Computed values

hcp Pb, C2/m starting geometry by BEEF-vdW (remark: doubtful) -> energy relative to the fcc structure 12.30 meV/atom
bcc Cu by PET-OMAD-S (machine-learned potential) -> energy relative to the fcc structure 30.77 meV/atom